Simulation summary

- W3ReS7Se in P3m1, Te substituting for S (site 7 of 7), 1 in 21: SOGGA11 (remark: doubtful: it includes the strain energy of another functional's geometry) ΔE_sub 1.00 eV
- rock-salt gallium telluride, Ga-site Ni, 1 in every 16 substituted: r2SCAN ΔE_sub 0.42 eV
- 4H-tin disulfide, Sn-site Re, 1 in every 8 substituted: PET-OMat-S (machine-learned potential) (remark: doubtful: it includes the strain energy of another functional's geometry) ΔE_sub 0.89 eV
- SnTi3 in I4/mmm, Ti-site Mg (site 1 of 2), 1 in every 27 substituted: HSE06 ΔE_sub 0.16 eV
- yttrium disilicide (YSi2) in P6/mmm, Y-site Gd, 1 in every 8 substituted: PBEsol ΔE_sub -0.17 eV
- MgAl6HfN8 in C2/m, Ga substituting for Al (site 1 of 3), 1 in 12: HSE06 (remark: doubtful: it includes the strain energy of another functional's geometry) ΔE_sub 2.65 eV
- Rh7Ru5 in P2/m, Rh-site Pd (next to 5 Rh and 7 Ru), 1 in every 14 substituted: r2SCAN ΔE_sub 0.41 eV
- PbY3C in Pm-3m, Pb-site Sb, 1 in every 8 substituted: PBEsol ΔE_sub -0.44 eV
- TiS3 in P21/m, La substituting for Ti, 1 in 8: r2SCAN+D3(BJ) ΔE_sub -0.19 eV
- beta-bismuth tantalate, Bi-site Ru (site 2 of 2), 1 in every 4 substituted: PBEsol ΔE_sub 3.66 eV
- AlB3P4 in R3m, P-site S (site 3 of 4), 1 in every 16 substituted: MACE-MPA-0 (machine-learned potential) ΔE_sub -0.76 eV
- SnZn6Ag6 in C2/m, Ag-site Cu (site 3 of 3), 1 in every 12 substituted: HSE06 ΔE_sub 0.18 eV
- AgMoCl6 in R-3, Mo-site Nb, 1 in every 4 substituted: BEEF-vdW (remark: doubtful: it includes the strain energy of another functional's geometry) ΔE_sub -2.71 eV
- AlIn7As8 in I-4m2, In-site Zn (site 2 of 2), 1 in every 14 substituted: r2SCAN (remark: doubtful) ΔE_sub 0.67 eV
- InNaSb in P1, Sb-site Te (8-fold site), 1 in every 12 substituted: HSE06 (remark: doubtful) ΔE_sub -0.15 eV
- C14 TaCo2 in P63/mmc, Sc substituting for Ta, 1 in 12: r2SCAN+rVV10 ΔE_sub -0.20 eV
- TiNbCAs in P-3m1, B substituting for C (next to 6 Nb), 1 in 8: PBEsol ΔE_sub 0.16 eV
- Ga6PdBa in P4/mmm, Pd-site Li, 1 in every 4 substituted: r2SCAN+SOC ΔE_sub 1.38 eV
- AgZn2MnS4 in I-42m, In substituting for Zn, 1 in 8: AM05 (remark: doubtful: it includes the strain energy of another functional's geometry) ΔE_sub -0.06 eV
- Nb7TaN4 in P3m1, N-site O (site 2 of 4), 1 in every 16 substituted: PBEsol ΔE_sub -0.21 eV
- Ni2SrGe in P63/mmc, Ni-site Cu, 1 in every 16 substituted: LDA (remark: doubtful: it includes the strain energy of another functional's geometry) ΔE_sub 0.30 eV
- GaIn3S4 in P2/m, S-site Se (site 1 of 4), 1 in every 16 substituted: r2SCAN+SOC (remark: doubtful: it includes the strain energy of another functional's geometry) ΔE_sub 0.20 eV
- Cu2CaO4 in Pmna, Cu-site Zn, 1 in every 8 substituted: r2SCAN+D4 (remark: doubtful: it includes the strain energy of another functional's geometry) ΔE_sub -0.34 eV
- α-strontium metasilicate in C2/c, Sr-site Lu (site 2 of 2), 1 in every 6 substituted: PBEsol ΔE_sub 2.06 eV